monoclinic ThTe3 (space group #11) (absolute temperature 300 K) was studied in r2SCAN+rVV10, where its Λ_median of heat-carrying phonons equals 29 nm, its median speed of heat-carrying phonons equals 1.3 km s⁻¹ and its median lifetime of the phonons responsible for heat conduction equals 20 ps.
rhombohedral DyOF (absolute temperature 300 K) was studied in r2SCAN, where its Λ_median of heat-carrying phonons equals 23 nm, its median speed of heat-carrying phonons equals 2.8 km s⁻¹ and its median lifetime of the phonons responsible for heat conduction equals 8.4 ps.
Within r2SCAN+rVV10, BaSeS3 (space group Pnma) (at 600 K) is found to have a Λ_median of heat-carrying phonons of 8.8 nm, a median speed of heat-carrying phonons of 2.0 km s⁻¹ and a median lifetime of the phonons responsible for heat conduction of 3.8 ps.
Within r2SCAN, Mg2SeS (space group R-3m) (at 600 K) is found to have a Λ_median of heat-carrying phonons of 7.4 nm, a median speed of heat-carrying phonons of 3.2 km s⁻¹ and a median lifetime of the phonons responsible for heat conduction of 2.5 ps.